SCAN run on MgO₅Sb₂ (space group Cmcm, orthorhombic) (remark: doubtful: it includes the strain energy of another functional's geometry) finished: E_f = -1.7 eV/atom
PBE run on C₃GeTa₄ (space group P4̄3m, cubic) (remark: doubtful: it includes the strain energy of another functional's geometry) finished: E_f = 0.1 eV/atom
LDA run on ordered In₀.₂Ga₀.₈P₀.₄Sb₀.₆ (space group R3m, rhombohedral) (remark: doubtful: it includes the strain energy of another functional's geometry) finished: E_f = -0.2 eV/atom
PBE run on LaYRu₆Sn₄ intermetallic (space group P6/mmm, hexagonal) finished: E_f = -0.1 eV/atom
PBEsol run on zirconium tungsten nitride (ZrWN₂) (space group P6̄m2, hexagonal) finished: E_f = -1.0 eV/atom
r2SCAN run on kesterite Cu₂HgSe₄Sn (remark: doubtful: it includes the strain energy of another functional's geometry) finished: E_f = -0.3 eV/atom
PBE run on GeO₄Zr (space group I4̄m2, tetragonal) finished: E_f = -2.4 eV/atom
r2SCAN run on Mn5Si3-type Mo₅Si₃ (remark: doubtful: it includes the strain energy of another functional's geometry) finished: E_f = -0.3 eV/atom; vs experimental value: Mo5Si3 (tetragonal T1, I4/mcm): formation enthalpy = -67 kcal/mol, or -0.363 eV/atom (298 K)
r²SCAN+rVV10 run on Pb3ZrSn2O9 (space group Pmm2) finished: E_f = -2.0 eV/atom
rev-vdW-DF2 run on lead zinc telluride (PbZnTe₂) (space group P6̄m2, hexagonal) finished: E_f = -0.2 eV/atom
PBE run on TaMoSe4, sheet finished: E_f = -0.7 eV/atom
PBE+U run on Ho2NiRuO6 (space group P21/c) finished: E_f = -2.7 eV/atom
PBE run on ordered In₀.₅Ga₀.₅SnO₃ (space group R3, rhombohedral) (remark: doubtful: it includes the strain energy of another functional's geometry) finished: E_f = -1.3 eV/atom
TPSS run on CSiTaV (space group R3m, rhombohedral) (remark: doubtful: it includes the strain energy of another functional's geometry) finished: E_f = -0.4 eV/atom
RPBE run on gallium aluminum phosphide (Ga₂AlP₃) (space group Cm, monoclinic) (remark: doubtful: it includes the strain energy of another functional's geometry) finished: E_f = -0.5 eV/atom
WC run on NbP (space group P-6m2) (remark: doubtful: it includes the strain energy of another functional's geometry) finished: E_f = -1.1 eV/atom
PBE run on chromium gallium carbide (Cr₃Ga₉C₅) (space group Amm2, orthorhombic) finished: E_f = 0.5 eV/atom
PBEsol run on BiRuO3 (space group R3c) (remark: doubtful: it includes the strain energy of another functional's geometry) finished: E_f = -1.0 eV/atom
vdW-DF-cx run on MoReSe4 (space group P-6m2) (remark: doubtful: it includes the strain energy of another functional's geometry) finished: E_f = -0.4 eV/atom
PBE run on cadmium chromium germanide (CdCrGe) (space group Pnma, orthorhombic) finished: E_f = 0.2 eV/atom
MACE-MPA-0 (machine-learned potential) run on ordered GaP₀.₂₅As₀.₇₅ (space group R3m, rhombohedral) finished: E_f = -0.4 eV/atom
rev-vdW-DF2 run on mercury thallium carbide (HgTl₂C₂) (space group P3̄m1, trigonal) finished: E_f = 1.7 eV/atom
PBE+D3(BJ) run on Bi₂SeTe₂ (space group Cm, monoclinic) finished: E_f = -0.2 eV/atom; vs experimental value: Bi2SeTe2 (R-3m): formation enthalpy = -112 kJ/mol
PBEsol run on MnFe₂Pd₃ intermetallic (space group P2/m, monoclinic) (remark: doubtful: it includes the strain energy of another functional's geometry) finished: E_f = 0.0 eV/atom